Simulation summary

Al1 La5 Ni2 [No. 69], Fe atom occupying a Ni lattice site, 1/8 substitution / LDA / density of states within about 0.4 eV of the Fermi level 1.074 states/eV per atom